Simulation summary

AlFe₅V₄ (P4/mmm, tetragonal) | DFT-r2SCAN | (ρλ)_max (worst transport axis): 681 ×10⁻¹⁶ Ω m²